## unsupported 8-cation-layer (011) slab cleaved from ferroelectric o-Hf0.5Zr0.5O2 (Pca21), polarization along c, alternating Hf and Zr planes, 3 O replaced by NH per 37 Å² cell on each surface
one-shot HSE06 on r2SCAN+rVV10 orbitals and geometries results
remark: not checked against measurements; includes the effect of the field from its faces' net charge; it may have no barrier to the lower form; only metastable
slab excess energy over the bulk crystal and isolated NH3 and H2O at 0 K, divided by the combined area of both faces: 2.860 J/m2
E_rel w.r.t. bulk monoclinic P21/c, NH3(g) and H2O(g) at 0 K: 902.4 meV per cation